Computed values

| Formula | Symmetry | System | Method | Remark | Result |
|---|---|---|---|---|---|
| non-crystalline Al2SiO5 | - | one N2 molecule, at one cell's bottleneck, in a ring of 2 Al, 3 Si and 5 O atoms, centred 1.59 Å from the nearest atom of the undisturbed glass, closest contact N to Al 2.05 Å | rev-vdW-DF2 on r2SCAN+rVV10 geometries | not checked against measurements; a learned potential made the glass | energy barrier for permeation from the gas phase to the highest saddle point on the most favourable path through the glass 3.41 eV; diffusion energy barrier ΔE_diff (top of the easiest pathway through the glass, with the lowest-energy site as zero) 2.60 eV |
| ferroelectric Pca2_1 Hf0.5Zr0.5O2(001) film sandwiched between Mo(110) electrodes under short-circuit conditions | - | 8 cation planes thick, ordered alloy, bcc Mo strained to fit the film, abrupt single-domain model, polarization counted from cubic fluorite, with 1/2 O removed and 1/2 F added for each outermost cation at its top interface | PBEsol on r2SCAN+rVV10 geometries | not checked against measurements | polarisation-induced change in mean electron barrier Δφn (both interfaces, up state minus down state) 0.08 eV; energy of the up-polarized state relative to the down-polarized state -0.14 J/m2 |
| α-Al2O3 | R-3c | Y migration by the vacancy mechanism, path: the lowest for long-range travel, on Al's site, paired with a vacancy of Al, charge -3 | GGA-PBEsol | a rival form or path lies close; not checked against measurements | lowest eigenvalue of the saddle-point elastic dipole tensor relative to the orientation-averaged ground state (positive for lattice expansion) -11.9 eV; ΔP2 (ΔP1 ≤ ΔP2 ≤ ΔP3), principal values of the saddle-point elastic dipole minus the orientation-averaged ground-state dipole, positive = expansive 10.2 eV; maximum eigenvalue of the elastic dipole difference P_saddle − ⟨Pgs⟩, with ⟨ ⟩ the average over orientations (positive = expansive) 25.7 eV |
| RuO2* → RuO* + O* on Ru(0001) precovered with 3.9 C/nm² | - | 1.02 nm² cell | optB88-vdW//rev-vdW-DF2 | the same calculation in rev-vdW-DF2 missed its lab check on clean surfaces' barriers; the layer rearranges into a higher form than its reference, and a lower one may exist; the search may have missed a lower arrangement of the layer | reverse activation barrier from the separately adsorbed products 0.42 eV |
| the gas-phase dissociation BeO → Be + O | - | - | CCSD(T)//ωB97X-D3(BJ) | not checked against measurements | BDE at 0 K 4.43 eV |
| In-Ga-Zn oxide (amorphous, 4:2:3 metal atomic ratio) | - | O atom (bonded to 2 In, 1 Ga and 1 Zn; 3.04 Å from the defect) at an O vacancy holding one H (charge +1; as H on metal; the missing O was bonded to 3 In; nearest metals In at 2.0 Å, In at 2.5 Å, Zn at 2.8 Å, In at 2.9 Å and In at 3.3 Å) | HSE06 on r2SCAN geometries | such values missed their lab check; a learned potential made the glass | C_Q(¹⁷O) 2.87 MHz |
| V_O defect in amorphous In-Ga-Zn oxide, In/Ga/Zn = 3/1/2 | - | 168-atom sample no. 7 | r²SCAN | a learned potential made the glass; not checked against measurements | activation energy for long-range migration out of the deepest trap site, charge +2 1.52 eV |
| polar orthorhombic zirconia | - | interstitial Ar atom, with the pure elements as reservoirs | r2SCAN with HSE06 band edges | a lower state may be missing; not checked against measurements | midgap formation energy 6.87 eV; most stable charge state with the Fermi level at midgap 0.00 e |
| methylated amorphous SiO2 as a model for SiOCH, with 2.8 Si–CH3 nm⁻² and 1.4 OH nm⁻² | - | tricarbonyl(1,3-cyclohexadiene)ruthenium adsorbed on a full inhibitor layer of bis(dimethylamino)dimethylsilane (bound by SiMe2(NMe2)2 + H* → SiC4H12N* + C2H7N; 0.7 per nm²), 1.45 nm² cell | transition-state theory on rev-vdW-DF2//r2SCAN+rVV10 | not checked against measurements; one patch of a glass that a learned potential made; the slab may have a lower form; with estimated vibrations | log10 of the rate coefficient for molecular desorption in s⁻¹ at 150 °C 12.8 |
| [Zr(C2H4NO2)2(OH)2(H2O)](aq) | - | capped octahedral, singlet, ligand bound by 2 amine N and 2 carboxyl O; ligand, in any protonation state: glycinate | ωB97M-V/SMD//B3LYP-D4 with no outer waters | - | HOMO energy -10.210 eV; ε_LUMO (orbital may be diffuse) 0.646 eV; implicit-solvent free energy of solvation -204.0 kJ/mol; dipole moment 16.12 D |
| IGZO | No. 10 | F-F pair (F_O–F_i), Ga and Zn ordered in rows, charge +1, spin 1/2, on the O site with 2 Ga and 2 Zn at a mean 1.99 Å, about C1 symmetry, nucleus: In with 6 O at 2.16 to 2.23 Å, 5.15 Å from the atom with the most spin | HSE | the isotropic part lacks core polarization | smallest-magnitude principal component of the indium-115 hyperfine interaction -8.45 MHz; A(¹¹⁵In) principal value (second largest in magnitude) -8.82 MHz; ¹¹⁵In hyperfine A-tensor eigenvalue with the largest absolute value -9.22 MHz |
| gaseous TiCpBr3 | - | - | PBE0-D3(BJ) | - | shortest center-to-ligand Ti-C distance 2.334 Å; longest Ti–C coordination distance at the Ti center 2.347 Å; Ti-L bond length (L bound through Br) 2.367 Å; intrinsic atomic orbital charge on the central Ti 1.10 e; Bader charge of the central Ti atom 1.88 e |
| clean W(110) | - | reaction [C2H3O2]* + Mo(CO)6 → [C2H3O2]Mo(CO)5* + CO at a full inhibitor layer of acetic acid (bound by AcOH → C2H3O2* + ½ H2; 7.4 per nm²), 1.48 nm² cell | r2SCAN+rVV10 | not checked against measurements | ETS − E(separated reactants) 0.96 eV; transition-state energy relative to the adsorbed state 1.35 eV; energy of the adsorbed products relative to the separated reactants 0.18 eV; net reaction energy with reactants and products at infinite separation 0.32 eV |
| isolated Ga⁰–Ta⁰ atom pair | - | lowest electronic state found, relative to the separate atoms | scalar-relativistic r2SCAN | not checked against measurements | pair potential V(r) at r = 0.35 Å 7915.4 eV; pair potential V(r) at r = 0.4 Å 5338.7 eV; pair potential V(r) at r = 0.45 Å 3734.7 eV; pair potential V(r) at r = 0.5 Å 2682.3 eV; pair potential V(r) at r = 0.6 Å 1429.4 eV; pair potential V(r) at r = 0.7 Å 778.3 eV |
| clean Ge(001)-2×1 | - | reaction AsH3(g) → AsH2* + H* (dissociative adsorption; AsH2 goes to the Ga atom and H to the Ge atom) at the two atoms of one dimer (bare Ge and bare Ga), 2.56 nm² cell | r2SCAN+rVV10 | - | d(As–Ga) at the TS (bond formed) 4.14 Å; d(H–Ge) at the TS (bond formed) 1.59 Å; d(As–H) at the TS (bond cleaved) 2.21 Å; lower bound on the imaginary vibrational wavenumber of the transition state 48 1/cm |
| freestanding (001)-oriented Hf0.5Zr0.5O2 thin film 6 cation layers thick, cut from the ferroelectric orthorhombic Pca2_1 phase | - | polar axis c, Hf and Zr in alternate planes, with 1 × (OH⁻ added on the positive face and H⁺ added on the negative face) per 26 Å² cell | r2SCAN+rVV10 | not checked against measurements; sensitive to the arrangement of H; the k-mesh can miss a band edge | bulk-referenced electron affinity (positive polarization face) 2.26 eV; electron affinity χ of the negatively poled surface, referenced to the bulk conduction band minimum 2.12 eV |
| Cl-terminated Si(100)-(2×1) (one Cl per dimer atom) | - | etch step (*Si)2(*SiCl)Si• + CF4(g) → (*Si)2(*SiCl)SiF + CF3(g) (the dangling bond taking F from CF4), 1.18 nm² cell | r2SCAN+rVV10 | - | dipole change Δμ per cell along the outward surface normal (TS minus starting surface) 0.30 e Å; Hirshfeld charge on the reacting Si atom at the transition state 0.09 e; Hirshfeld charge on the reacting C atom at the transition state 0.34 e; Hirshfeld charge on the reacting F atom at the transition state -0.15 e; post-reaction outward dipole of the simulation cell minus that of the pre-reaction surface (any gas-phase product excluded) -0.07 e Å |
| O vacancy with added Cl near the interface of orthorhombic Hf0.5Zr0.5O2(100) on amorphous SiO2 | - | 0.3 Å into the orthorhombic Hf0.5Zr0.5O2 from interface 1 | HSE | one site in one model | net spin polarization N↑ − N↓ in charge state -1 0.00 Bohr magnetons; d_min of the Cl atom (bond to Hf, q = -1) 2.468 Å; Q(Cl) from IAO analysis, charge state -1 -0.26 e |
| tantalum trialuminide | No. 139 | slip by 1/2[11-1] on the (112) plane, between atomic planes 2.29 Å apart | r²SCAN | not checked against measurements | γus (normal relaxation only) 1923 mJ/m²; fraction of the full slip at which the generalized stacking fault energy peaks, relaxed only along the normal 0.69; ideal shear strength (atoms relaxed only normal to the slip plane) 19.65 GPa |
| IrH(PF3)3/IrSi(011), Si-terminated, axes b < a < c | - | - | optB88-vdW//rev-vdW-DF2 | the same calculation in rev-vdW-DF2 missed its lab check | ΔE_form (ref. Ir(s), HF(g), PH3(g), H2(g)) -8.14 eV |
| Rh(CO)_ads on rhodium (211) | - | - | optB88-vdW//rev-vdW-DF2 | the same calculation in rev-vdW-DF2 missed its lab check | ΔE_form (ref. Rh(s), CH4(g), H2O(g), H2(g)) 0.97 eV |
| an extra Ru atom in amorphous InGaZnO4 | - | charge +4, Fermi level at mid-gap, mean over cells' lowest sites | r²SCAN | not checked against measurements; a learned potential made the glass | solution energy referenced to bulk Ru -0.74 eV; dissolution energy with respect to a free Ru atom -7.02 eV |
| reaction TiCpCl* → TiCl* + (Cp)* on Si-terminated TiSi(210) (axes b < c < a) | - | - | harmonic transition-state theory on r2SCAN+rVV10//rev-vdW-DF2 | the same calculation in rev-vdW-DF2 missed its lab check on barriers; DFT didn't follow the whole path | log10 kf(200 °C) in s⁻¹ -5.1; log10 kf(300 °C) in s⁻¹ -1.8; log10 kf(400 °C) in s⁻¹ 0.5; 300 °C reverse rate constant per site at unit coverages, log10(k/s⁻¹) 10.5 |
| NiCp adsorbed on Al/Ni-terminated NiAl(110) precovered with 0.6 Ni(Cp) per nm² | - | 1.64 nm² cell | rev-vdW-DF2 | this method missed its lab check on clean surfaces; the clean surface's cell may differ in width | adsorption energy difference from the bare surface (positive if weaker) 0.06 eV |